{"formula": "GeHfO4", "sg": "No. 65", "xc": "PBE0@PBE", "calculated smallest valence-to-conduction band gap at the same k-point [eV]": 4.167}
{"formula": "cubic BaTiO3", "sg": "No. 221", "observed": "band gap = 3.41 eV (thermal gap from high-temperature equilibrium conductivity (above 600 C), conductivity minimum vs PO2)", "xc": "GW (G0W0 from PBE)", "calculated smallest valence-to-conduction band gap at the same k-point [eV]": 3.212}